DFT results

1. isolated slab of 8 cation layers cleaved from bulk Fm-3m fluorite CeO2 parallel to (110), oxygen replaced with nitrogen on both faces, 1 × (3 out, 2 in) per face per 42 Å² cell: r2SCAN+rVV10 (remark: not checked against measurements) avg. cation Bader charge, cation layer no. 1 from surface, avg. of both faces 2.17 e, avg. cation Bader charge, cation layer no. 2 from surface, avg. of both faces 2.27 e, avg. cation Bader charge, cation layer no. 3 from surface, avg. of both faces 2.34 e, avg. cation Bader charge, cation layer no. 4 from surface, avg. of both faces 2.38 e
2. a free-standing (100) film of 6 cation layers cut from α-PbO2-type (Pbcn) GeO2, indexed on a 4.3 × 5.3 × 4.8 Å cell, with 1 HF taken up on each face per 25 Å² cell: r2SCAN+rVV10 (remark: not checked against measurements) avg. cation Bader charge, cation layer no. 1 from surface, avg. of both faces 2.54 e, avg. cation Bader charge, cation layer no. 2 from surface, avg. of both faces 2.58 e, avg. cation Bader charge, cation layer no. 3 from surface, avg. of both faces 2.59 e